DFT results

DFT-PBE gives TaC [F-43m] an electronic density of states near the Fermi level (within about 0.2 eV) of 0.355 states/eV per atom and an average Fermi velocity of 6.993 10⁵ m/s.

rev-vdW-DF2 predicts that orthorhombic KLaRu2O6 [Amm2, no. 38] (+3% (001) biaxial strain) has an atomic volume of 12.8 Å³/atom.

DFT-PBEsol gives trigonal Cs4RhCuC4 [P-3m1, no. 164] (+1.5% (11-20) biaxial strain) (remark: doubtful) a harmonic mean of the directional hole effective masses of 0.825 m0.

DFT-PBE gives A-type lanthanum oxide (uniaxial [1-100] strain of -2%) an elastic strain energy of 1.582 meV/atom and a uniaxial stress (tension positive) of -1.593 GPa.

PBE+D3(BJ) gives monoclinic AgH4GaO4 [P2/m, no. 10] (3 GPa) a unit-cell edge length a of 4.363 Å, a b of 3.127 Å, a cell parameter along the c axis of 6.279 Å, a calculated density of 4.771 g cm⁻³, a mean nearest-neighbour (NN) spacing of 1.220 Å and a minimum first-shell distance around O of 0.971 Å.

DFT-PBEsol gives trigonal lanthanum yttrium oxide (LaYO3) [P3m1, no. 156] (5 GPa) a static εr of 19.2. Measurements on LaYO3 (Pnma) find a static permittivity of 29 (film, La2O3 and Y2O3 combined 1:1).

DFT (r2SCAN) predicts that trigonal Sr2TiNbSe6 [P-3m1, no. 164] has an electronic density of states at the Fermi level N(EF) of 0.129 states/eV per atom.

revTPSS gives trigonal hafnium diselenide (HfSe2) [P-3m1, no. 164] (at the lattice parameters of HfS2) an electronic density of states near the Fermi level (within about 0.2 eV) of 0.110 states/eV per atom.